Computed values

PBEsol ΔSCF on r²SCAN+rVV10 geometries gives a C atom (in C10H10LaO3; bonded to H, O and 2 C; one of 2 alike) of the adsorbed product of the step O-La(C5H5)2* + O3 → O-La(C5H5)(C5H5O3)* (earlier: LaCp3 binds at O-H and loses Cp as CpH) on hydroxylated α-cristobalite SiO$_2$(101) (single silanols, 4.9 OH/nm²) (coverage 0.61 per nm²) (remark: its lab check passed, but had no case like this; the product may have lower forms; less sure, as electrons probably drifted into a level that the hole pulls down) an E$_B$(C 1s) (adsorbate-free surface E$_{vac}$ = 0, calibrated to one experimental line) of 291.33 eV.